DFT results

| formula | space group | system | functional | remark | result |
|---|---|---|---|---|---|
| reaction Mo((CH3)3CN)2Cl2* + Al* → Mo((CH3)3CN)2Cl* + AlCl* on Mo(110) precovered with 14.3 Al per nm² | - | simulation cell of 1.75 nm² in the surface plane | optB88-vdW//rev-vdW-DF2 | the same calculation in rev-vdW-DF2 missed its lab check on clean surfaces' barriers; an adsorbed state may be short-lived; it may split as it lands | barrier height from the separately adsorbed reactants 0.39 eV |
| pseudomorphic Al0.25Ga0.75N/GaN(0001) | - | N atom (bonded to 1 Al at 1.90 Å and 3 Ga at 1.95 to 2.00 Å; 3.1 Å from the defect's centre; 6.1 Å into the Al0.25Ga0.75N from the interface at the Ga face (0001) of GaN) at an N vacancy (charge 0; spin moment 1 μB; 6.1 Å into the Al0.25Ga0.75N from the interface at the Ga face (0001) of GaN) in a stack | PBEsol ΔSCF on HSE06 geometries | atoms' shifts narrowly missed their lab check; one small model of the interface; the alloy is an ordered stand-in; the mean of any spin-split line | N 1s chemical shift relative to the same atom in the absence of the defect -0.01 eV |
| alpha-Al2O3 | R-3c | Ir on Al's site, charge -1, spin 1/2, about C1 symmetry, nucleus: Al with 6 O at 1.82 to 2.03 Å, 2.75 Å from the atom with the most spin | r2SCAN on HSE06 geometries | - | aluminum-27 nuclear quadrupole coupling eQV_zz/h -2.03 MHz; Voronoi atomic spin population ρ 0.000 electrons |
| Ti2AlN | P63/mmc | Sn migration by the vacancy mechanism, on Al's site, paired with a vacancy of Al | PBEsol on r2SCAN geometries | the same calculation in r2SCAN missed its lab check | extrinsic diffusion activation energy (fixed vacancy concentration) 0.49 eV |